Y4Mg3Si2 (space group P2/m, No. 10) | r²SCAN | V/N: 24.9 Å3/atom
NiMnO2 (space group R-3m) | r²SCAN | bulk modulus K: 190 GPa
HfTi2AlC2 (space group P6_3/mmc, No. 194) | r²SCAN | total magnetic moment per atom: 0.00 Bohr magnetons per atom
GaAl5O9 (space group P3c1, No. 158), neutral Ga monovacancy | r²SCAN | net moment change per monovacancy (ΔM_vac): 3 μB
NbAu2 (space group I4/mmm, No. 139) | r²SCAN | computed bandgap energy: 0.00 eV
Ba2SnB6O6S6 (space group R-3, No. 148) | r²SCAN | bulk modulus K: 30 GPa
OsGa2 (space group Fddd, No. 70) | HSE06 | computed lowest direct bandgap: 1.58 eV | bandgap calculated with spin–orbit coupling (SOC): 1.21 eV
Al5Rh3O12 (space group R3, No. 146), Li in an interstitial position | r²SCAN, against HSE06's band edges | EC − ED: 0.82 eV | energy separation between the deepest defect level and the nearest band edge: 0.82 eV
BaSrBiScO6 (space group R3, No. 146) | r²SCAN | theoretical density: 6.67 g/cc | atomisation energy per atom: 5.38 eV/atom
lithium pentaferrite (space group P4_332, No. 212) | r²SCAN+U | formation enthalpy: -1.79 eV/atom
Sr3SbAs (space group Pnma, No. 62) | r²SCAN+rVV10 | bulk modulus K: 34 GPa
Sr3ONF (space group Pnma) | HSE06 | V/N: 18.2 Å3/atom